DFT results

Task: estimate the DFT-PBEsol result for an atomically thin sheet of WMoS₂Se₂ (biaxially strained in plane by -0.8%).
Answer: energy relative to the unstrained cell 2.133 meV/atom and mean in-plane stress, positive in tension -1.319 N/m

Task: estimate the SevenNet-0 (machine-learned potential) result for MnFe₂CoB₂ (space group Cm, #8) ((001) plane strained biaxially by -0.8%).
Answer: energy relative to the unstrained cell 1.211 meV/atom and mean in-plane stress, positive in tension -2.756 GPa

Task: estimate the SevenNet-0+D3(BJ) (machine-learned potential) result for Ru₂SnSeS₂ (space group Pc, #7) ((010) plane strained biaxially by -1%).
Answer: energy relative to the unstrained cell 1.172 meV/atom and mean in-plane stress, positive in tension -1.093 GPa

Task: estimate the MACE-MPA-0 (machine-learned potential) result for Co₂Ag₃Cu₁₁ (space group P3m1, #156) (uniaxial strain ∥ [0001]: -2.4%).
Answer: energy relative to the unstrained cell 4.195 meV/atom and uniaxial stress, positive in tension -4.264 GPa

Task: estimate the rigid-ion Morse (force field) result for anatase-type SnO₂ (uniaxial strain ∥ [001]: +2%).
Answer: energy relative to the unstrained cell 2.485 meV/atom and uniaxial stress, positive in tension 2.974 GPa

Q: What does Tersoff (force field) give for GeSi₇ (space group R3m, #160) ((0001) plane strained biaxially by -4.5%)?
A: The energy relative to the unstrained cell is 57.05 meV/atom and the mean in-plane stress, positive in tension is -10.37 GPa.

Q: What does PET-OMat-S (machine-learned potential) give for La₄Ni₃O₁₀ (space group I4/mmm, #139) ((001) plane strained biaxially by -1.6%)?
A: The energy relative to the unstrained cell is 6.231 meV/atom and the mean in-plane stress, positive in tension is -5.157 GPa.

Q: What does DFT-r2SCAN give for YSc₄InN₆ (space group Cm, #8) (biaxially strained by +2% in the (100) plane, cell otherwise fixed)?
A: The energy relative to the unstrained cell is 12.72 meV/atom and the mean in-plane stress, positive in tension is 8.223 GPa.

Q: What does DFT-PBE give for In₄GaAlN₆ (space group Cm, #8) (uniaxial [001] strain of +2%, laterally clamped) (remark: doubtful: it includes the strain energy of another functional's geometry)?
A: The energy relative to the unstrained cell is -4.701 meV/atom.

Q: What does DFT (LDA) give for GeSiO₄ (space group C2, #5) ((001) plane strained biaxially by -1.6%)?
A: The energy relative to the unstrained cell is 1.987 meV/atom and the mean in-plane stress, positive in tension is -1.032 GPa.

Task: estimate the rigid-ion Morse (force field) result for TiSi₃O₈ (space group Cmmm, #65) ((100) plane strained biaxially by -2.4%).
Answer: energy relative to the unstrained cell 18.89 meV/atom and mean in-plane stress, positive in tension -14.78 GPa

Task: estimate the DFT-PBE result for alpha-LiAlO₂ ((0001) plane strained biaxially by +1%).
Answer: energy relative to the unstrained cell 2.146 meV/atom and mean in-plane stress, positive in tension 4.558 GPa

Task: estimate the DFT-PBEsol result for SrHfBi2Sb4 (space group P4/mmm) (+3% biaxial strain in the (001) plane, other dimensions held).
Answer: energy relative to the unstrained cell 16.00 meV/atom and mean in-plane stress, positive in tension 3.047 GPa

Q: What does DFT-PBE give for Cs₂Zn₃ZrF₁₂ (space group R3̄m, #166) ((0001) plane strained biaxially by +2.4%)?
A: The energy relative to the unstrained cell is 5.567 meV/atom and the mean in-plane stress, positive in tension is 2.017 GPa.

Task: estimate the DFT-PBEsol result for Co₅Cu₃ (space group Fmm2, #42) ((010) plane strained biaxially by -1%) (remark: doubtful).
Answer: energy relative to the unstrained cell 3.022 meV/atom

Task: estimate the GFN1-xTB (tight binding) result for 4H-SiC (space group P63mc) (+2.4% biaxial strain in the (0001) plane).
Answer: energy relative to the unstrained cell 19.05 meV/atom and mean in-plane stress, positive in tension 10.82 GPa

Task: estimate the DFT-PBEsol result for half-Heusler TiNiSi (uniaxial [111] strain of +1.6%, laterally clamped).
Answer: energy relative to the unstrained cell 2.884 meV/atom and uniaxial stress, positive in tension 4.867 GPa

Q: What does EAM (force field) give for Ni₂Al (space group P3̄m1, #164) (uniaxial strain ∥ [112̄0]: +4.5%)?
A: The energy relative to the unstrained cell is 10.53 meV/atom and the uniaxial stress, positive in tension is 7.021 GPa.

Task: estimate the DFT-r2SCAN result for KLaSn₂O₆ (space group P4/mmm, #123) (biaxially strained by +2.4% in the (001) plane, cell otherwise fixed).
Answer: energy relative to the unstrained cell 16.69 meV/atom and mean in-plane stress, positive in tension 8.222 GPa

Q: What does DFT-PBEsol give for InAlSb₂ (space group P3m1, #156) (uniaxial strain ∥ [112̄0]: +0.75%)?
A: The energy relative to the unstrained cell is 0.365 meV/atom and the uniaxial stress, positive in tension is 0.493 GPa.

Task: estimate the SevenNet-0 (machine-learned potential) result for dolomite-type BaB2TiO6 (space group R-3) (+2% uniaxial strain along [0001]).
Answer: energy relative to the unstrained cell 0.956 meV/atom and uniaxial stress, positive in tension 1.203 GPa

Task: estimate the SevenNet-0 (machine-learned potential) result for AgIn5S8 (space group F-43m) (-1% biaxial strain in the (001) plane).
Answer: energy relative to the unstrained cell 0.440 meV/atom and mean in-plane stress, positive in tension -0.298 GPa

Q: What does DFT-PBE give for YSc₂InN₄ (space group R3m, #160) ((0001) plane strained biaxially by +1.5%)?
A: The energy relative to the unstrained cell is 7.023 meV/atom and the mean in-plane stress, positive in tension is 5.804 GPa.

Q: What does PET-OMat-S (machine-learned potential) give for TiSi₂C₃ (space group I4̄m2, #119) ((001) plane strained biaxially by -1%)?
A: The energy relative to the unstrained cell is 2.327 meV/atom and the mean in-plane stress, positive in tension is -3.310 GPa.